{"compound": "a-InGaZnO4 (cooling rate 270 K/ps)", "system": "Zn atom (bonded to 4 O; 2.52 Å from the defect) at interstitial H (charge -1; as H on metal; nearest metals Zn at 1.7 Å, Zn at 1.7 Å, Zn at 2.4 Å, Zn at 2.5 Å and Zn at 3.0 Å)", "method": "r²SCAN", "remark": "such values missed their lab check; a learned potential made the glass; usually not the lowest form at this charge", "quadrupole coupling C_Q of ⁶⁷Zn [MHz]": 18.2, "field-gradient asymmetry η": 0.88}